rhombohedral MgZnGe₂O₆ (space group R3) | SevenNet-l3i5 (machine-learned potential) | formation enthalpy: -1.8 eV atom⁻¹
tetragonal ScTaMnCo (space group P4mm) | DFT-PBE (remark: doubtful: it includes the strain energy of another functional's geometry) | formation enthalpy: -0.2 eV atom⁻¹
trigonal AlIn₂Ga₉Se₁₂ (space group P31m) | PBE+D3(BJ) | formation enthalpy: -0.6 eV atom⁻¹
orthorhombic SnCSi₂₂ (space group Amm2) | DFT-r2SCAN | formation enthalpy: 0.1 eV atom⁻¹
monoclinic PbSi₃C₃Sn (space group Pm) | DFT (LDA) (remark: doubtful: it includes the strain energy of another functional's geometry) | formation enthalpy: 0.4 eV atom⁻¹
monoclinic YNbO₄ (yttrium orthoniobate) (space group P2/c) | SevenNet-0 (machine-learned potential) | formation enthalpy: -3.1 eV atom⁻¹
WReS4 (space group Cm) | PBE+D3(BJ) | formation enthalpy: -0.7 eV atom⁻¹
orthorhombic ordered CdS₀.₂Se₀.₈ (space group Imm2) | r2SCAN+D3(BJ)-ATM (remark: doubtful: it includes the strain energy of another functional's geometry) | formation enthalpy: -0.8 eV atom⁻¹
tetragonal LaPd₂Si₂ (space group I4/mmm) | PET-MAD-S 1.6 (machine-learned potential) | formation enthalpy: -1.0 eV atom⁻¹
monoclinic HfSnO₄ (space group P2₁/m) | DFT-PBEsol | formation enthalpy: -2.6 eV atom⁻¹
trigonal Ni₂Ga₃ (space group P3̄m1) | SevenNet-0 (machine-learned potential) | formation enthalpy: -0.4 eV atom⁻¹
Pb5S4Se (space group R-3m) | BLYP (remark: doubtful: it includes the strain energy of another functional's geometry) | formation enthalpy: -0.6 eV atom⁻¹
monoclinic RuRh (space group C2) | DFT-PBEsol | formation enthalpy: 0.0 eV atom⁻¹
trigonal MgGeN₂ (magnesium germanium nitride) (space group P3m1) | PBEsol+D3 | formation enthalpy: -0.7 eV atom⁻¹
orthorhombic Nb₂VSnO₈ (space group Imm2) | DFT-r2SCAN | formation enthalpy: -2.6 eV atom⁻¹
rhombohedral ZrGe₂Si₃N₈ (space group R3̄m) | DFT-PBEsol | formation enthalpy: -0.8 eV atom⁻¹